Calculated properties

wurtzite GaN, complex formed by indium at the gallium position and manganese at the gallium position, charge -1, spin 5/2, about Cs symmetry, nucleus: Ga with 4 N at 1.90 to 1.96 Å, 3.16 Å from the atom with the most spin, mean of 2 alike / r²SCAN on HSE06 geometries / ⁶⁹Ga nuclear quadrupole coupling eQV_zz/h -12.2 MHz / Voronoi spin population of the atom 0.012 electrons
beta-Ga2O3, complex formed by hafnium at the gallium position and lithium at the gallium position, charge +1, spin 1, on the Ga site with 4 O at a mean 1.84 Å and the Ga site with 6 O at a mean 2.00 Å, about C1 symmetry, nucleus: Ga with 6 O at 1.92 to 2.09 Å, 2.02 Å from the atom with the most spin / DD-PBE0 on HSE06 geometries / ⁶⁹Ga nuclear quadrupole coupling eQV_zz/h 13.1 MHz / Voronoi spin population of the atom -0.006 electrons